First-principles data

Crystal & Symmetry & System & Method & Surface energy [J/m^2] \\
\hline
HfNbB2 & Amm2 & (001) surface & DFT (LDA) & 2.8 \\
CuAsTe & Pnma & (201) surface & DFT (r2SCAN) & 0.4 \\
Ag₂P₃O₉ & #193 & (101̄0) facet & DFT (r2SCAN) & 0.3 \\
Hf₃Si₂ & #127 & (301) facet & DFT (PBEsol) & 2.4 \\
Sc₆As₂S & #189 & (112̄0) facet & DFT (r2SCAN) & 1.1 \\
LaNi₄Sb₃O₁₂ & #1 & (11̄0) facet & r2SCAN+U+rVV10 & 1.2 \\
ordered Mg₀.₅Zn₀.₅O & #26 & (010) facet & DFT (r2SCAN) & 1.2 \\
Zr8O3N2 & C2/m & (110) surface & DFT (r2SCAN) & 1.9 \\
Ti₃PdO & #140 & (211) facet & DFT (r2SCAN) & 2.0 \\
Chevrel phase InMo₆Se₈ & - & (011̄2) facet & DFT (r2SCAN) & 0.4 \\
Sc₂Mn₃Ir & #12 & (100) facet & DFT (r2SCAN) & 1.9 \\
Ba2AgInO4 & P4/mmm & (102) surface & DFT (r2SCAN) & 0.9 \\